Compound & Symmetry & Method & Result \\
\hline
CuCoTeO$_{6}$ & Pc, no. 7 & r2SCAN+U & occupation n_5p per Te atom 1.2; tellurium 5p band centre (filled states only, valence band top at zero) -5.93 eV; occupation n_2p per O atom 5.0; oxygen 2p band centre (filled states only, valence band top at zero) -3.14 eV \\
Mn$_{5}$VO$_{12}$ & C2/m, no. 12 & r2SCAN+U+rVV10 & occupation n_3d per Mn atom 4.8; manganese 3d band centre (filled states only, valence band top at zero) -4.79 eV; occupation n_3d per V atom 2.9; vanadium 3d band centre (filled states only, valence band top at zero) -3.58 eV; occupation n_2p per O atom 4.8; oxygen 2p band centre (filled states only, valence band top at zero) -3.81 eV \\
BaAu$_{2}$Ga$_{3}$ & C2/m, no. 12 & DFT (r2SCAN) & occupation n_5p per Ba atom 5.9; barycentre of the filled part of the Ba 5p band referenced to the Fermi energy -13.70 eV; occupation n_5d per Au atom 9.6; barycentre of the filled part of the Au 5d band referenced to the Fermi energy -5.09 eV; occupation n_4s per Ga atom 1.4; barycentre of the filled part of the Ga 4s band referenced to the Fermi energy -6.01 eV \\
BaAgZnF6 & C2 & DFT (r2SCAN) & occupation n_2p per F atom 5.8; fluorine 2p band centre (filled states only, valence band top at zero) -2.92 eV \\
C$_{9}$H$_{14}$O$_{6}$ & P2$_{1}$, no. 4 & r2SCAN+rVV10 & occupation n_2p per C atom 2.6; carbon 2p band centre (filled states only, valence band top at zero) -5.07 eV; occupation n_1s per H atom 0.6; hydrogen 1s band centre (filled states only, valence band top at zero) -5.39 eV; occupation n_2p per O atom 4.7; oxygen 2p band centre (filled states only, valence band top at zero) -3.80 eV \\
La$_{3}$Pt$_{2}$Zn$_{9}$ & Immm, no. 71 & DFT (r2SCAN) & occupation n_5d per La atom 2.9; barycentre of the filled part of the La 5d band referenced to the Fermi energy -2.37 eV; occupation n_4f per La atom 0.2; barycentre of the filled part of the La 4f band referenced to the Fermi energy -1.63 eV; occupation n_5d per Pt atom 9.2; barycentre of the filled part of the Pt 5d band referenced to the Fermi energy -3.27 eV \\
MgInGa$_{2}$ & Cmcm, no. 63 & DFT (r2SCAN) & occupation n_5s per In atom 1.2; barycentre of the filled part of the In 5s band referenced to the Fermi energy -4.75 eV; occupation n_5p per In atom 1.8; barycentre of the filled part of the In 5p band referenced to the Fermi energy -4.08 eV; occupation n_4s per Ga atom 1.3; barycentre of the filled part of the Ga 4s band referenced to the Fermi energy -5.93 eV \\
CsTlSnSe$_{3}$ & C2/m, no. 12 & r2SCAN+rVV10 & occupation n_5p per Cs atom 6.0; cesium 5p band centre (filled states only, valence band top at zero) -7.86 eV; occupation n_6s per Tl atom 1.9; thallium 6s band centre (filled states only, valence band top at zero) -4.07 eV; occupation n_6p per Tl atom 1.0; occupation n_5s per Sn atom 1.2 \\
YZrCu & Cmcm, no. 63 & DFT (r2SCAN) & occupation n_4d per Y atom 2.2; barycentre of the filled part of the Y 4d band referenced to the Fermi energy -1.80 eV; occupation n_4d per Zr atom 3.1; barycentre of the filled part of the Zr 4d band referenced to the Fermi energy -1.18 eV; occupation n_3d per Cu atom 9.7; barycentre of the filled part of the Cu 3d band referenced to the Fermi energy -3.30 eV \\
Nb$_{3}$WMn$_{4}$ & Pmmm, no. 47 & DFT (r2SCAN) & occupation n_4d per Nb atom 4.3; barycentre of the filled part of the Nb 4d band referenced to the Fermi energy -3.09 eV; occupation n_5d per W atom 4.9; barycentre of the filled part of the W 5d band referenced to the Fermi energy -3.48 eV; occupation n_3d per Mn atom 5.9; barycentre of the filled part of the Mn 3d band referenced to the Fermi energy -2.28 eV \\
C$_{16}$H$_{10}$Br$_{2}$O$_{3}$ & P$\bar{1}$, no. 2 & r2SCAN+rVV10 & occupation n_2p per C atom 2.7; carbon 2p band centre (filled states only, valence band top at zero) -4.78 eV; occupation n_1s per H atom 0.7; hydrogen 1s band centre (filled states only, valence band top at zero) -5.62 eV; occupation n_2p per O atom 4.4; oxygen 2p band centre (filled states only, valence band top at zero) -3.94 eV \\
Rb$_{2}$BiWO$_{4}$(PO$_{4}$) & Ibca, no. 73 & DFT (r2SCAN) & occupation n_4p per Rb atom 6.0; rubidium 4p band centre (filled states only, valence band top at zero) -8.69 eV; occupation n_6s per Bi atom 1.9; bismuth 6s band centre (filled states only, valence band top at zero) -7.45 eV; occupation n_6p per Bi atom 1.2; bismuth 6p band centre (filled states only, valence band top at zero) -4.09 eV \\
Cs$_{2}$NaCmI$_{6}$ & Fm$\bar{3}$m, no. 225 & r2SCAN+rVV10 & occupation n_5p per Cs atom 6.0; cesium 5p band centre (filled states only, valence band top at zero) -7.50 eV; Cm 6d orbital occupancy per atom 1.9; Cm 5f orbital occupancy per atom 7.2; centre of the filled Cm 5f band with respect to the valence band maximum -2.41 eV; occupation n_5p per I atom 5.5 \\
LaMoF$_{6}$ & C2/m, no. 12 & r2SCAN+U & occupation n_5d per La atom 0.8; lanthanum 5d band centre (filled states only, valence band top at zero) -5.11 eV; occupation n_4f per La atom 0.2; lanthanum 4f band centre (filled states only, valence band top at zero) -4.23 eV; occupation n_4d per Mo atom 3.8; molybdenum 4d band centre (filled states only, valence band top at zero) -2.39 eV \\
Y$_{3}$NiSn$_{5}$ & P$\bar{6}$2m, no. 189 & DFT (r2SCAN) & occupation n_5p per Sn atom 2.8; barycentre of the filled part of the Sn 5p band referenced to the Fermi energy -3.23 eV \\
Rh$_{7}$Ir$_{3}$ & C2/m, no. 12 & DFT (r2SCAN) & occupation n_4d per Rh atom 8.1; barycentre of the filled part of the Rh 4d band referenced to the Fermi energy -3.28 eV; occupation n_5d per Ir atom 7.8; barycentre of the filled part of the Ir 5d band referenced to the Fermi energy -3.65 eV \\